{"formula": "indium arsenate (InAsO4)", "sg": "P2/c", "xc": "r2SCAN+rVV10", "V/N [Å³/atom]": 10.7}
{"formula": "AgZn2InTe4", "sg": "I-42m", "xc": "r2SCAN meta-GGA", "crystallographic density Dx [g/cm^3]": 5.74, "formation energy with respect to competing phases [meV/atom]": 11, "atomization energy per atom [eV/atom]": 2.62}
{"formula": "SiO2: α-quartz with 2 B and 3 O added, in charge state −2, structure 92f4a6", "xc": "PBEsol", "energy difference ΔE with respect to the starting configuration [eV]": -2.33}
{"formula": "CuBS2(102) surface", "sg": "I-42d", "xc": "r2SCAN meta-GGA", "surface energy γ [J m-2]": 0.46}
{"formula": "H–Si–S–Si–Cl dimer structure", "xc": "DFT (PBE)", "energy cost of strain and steric crowding [eV per dimer]": 0.36, "E_ion [eV]": 5.60}
{"formula": "Pb7BeI16", "sg": "Cm", "xc": "rev-vdW-DF2", "formation energy with respect to competing phases [meV/atom]": 34}
{"formula": "OsIr", "sg": "Pmma", "case": "(100) surface", "xc": "r2SCAN meta-GGA", "surface energy γ [J m-2]": 2.76}
{"formula": "CaNiO3", "sg": "P6322", "xc": "r2SCAN+U", "formation energy from the elements [eV/atom]": -1.84}